Computed values

Q: What does r2SCAN meta-GGA give for Pb4C3Ge in P-4m2 (at 6 GPa)?
A: The lattice constant a is 3.787 Å, the lattice constant c is 11.33 Å, the density is 9.583 g/cm³, the mean distance to the nearest neighbour is 2.325 Å, the shortest distance from Ge to its first shell of neighbours is 2.636 Å and the longest distance from Ge to its first shell of neighbours is 2.636 Å.

Task: estimate the r2SCAN meta-GGA result for InGaTeSe in P2/m (+0.8% uniaxial strain along [001]).
Answer: lattice constant a 7.165 Å, lattice constant b 4.166 Å, lattice constant c 10.42 Å, density 6.264 g/cm³, mean distance to the nearest neighbour 2.883 Å and shortest distance from Se to its first shell of neighbours 2.837 Å

Task: estimate the PBE+D3(BJ) result for MoVSSe3 in P3m1.
Answer: lattice constant a 3.249 Å, lattice constant c 12.32 Å, density 6.131 g/cm³, mean distance to the nearest neighbour 2.457 Å, shortest distance from V to its first shell of neighbours 2.343 Å and longest distance from V to its first shell of neighbours 2.496 Å

Q: What does DFT (PBEsol) give for anatase titanium(IV) oxide (at 6 gigapascals)?
A: The lattice constant a is 3.758 Å, the lattice constant c is 9.335 Å, the density is 4.024 g/cm³, the mean distance to the nearest neighbour is 1.915 Å, the shortest distance from O to its first shell of neighbours is 1.915 Å and the longest distance from O to its first shell of neighbours is 1.966 Å.
As measured, TiO2 (anatase, I41/amd) at ambient pressure has a = 3.785, c = 9.513 Å (powder, diffraction database) and a density of 3.9 g/cm³ (specific gravity).